Zr2SiAs3 in P-4m2
functional: DFT (r2SCAN)
centre of gravity of the occupied As 4p states with respect to the Fermi energy: -3.12 eV